crystal; symmetry; case; theory; remark; result
MoAg; Cmmm; -; MACE-MPA-0 (machine-learned potential); -; cell volume per atom 16.6 Å³ per atom
trigonal Si3CSn2; P3m1, No. 156; -; PBEsol; -; cell volume per atom 20.9 Å³ per atom
rhombohedral ZrSiC2; R3m, No. 160; -; PBE; -; formation energy per atom 0.00 eV/atom
monoclinic Ag2Cu3AuSn2; Pm, No. 6; biaxially strained by +1% in the (001) plane; CHGNet 0.3.0 (machine-learned potential); doubtful: it relaxed to a cell whose proportions differ from the given one's by over 8%; "ΔE vs. the undeformed cell 0.815 meV/atom; ⟨σ_∥⟩ (tension positive) 0.722 GPa"